Simulation summary

Formula  Space group  Functional  Result
ordered Pt3Te0.5Se3.5  Cm  r2SCAN+rVV10  density of states N(E) averaged over approximately E_F ± 0.4 eV 0.320 states/eV per atom
TiAg  Imma  r2SCAN  density of states N(E) averaged over approximately E_F ± 0.4 eV 0.987 states/eV per atom; spin polarization near the Fermi level 13.04 %; maximum atom-resolved spin moment 0.977 μ_B; energy difference ΔE with respect to the R-3m ordered configuration -45.34 meV/atom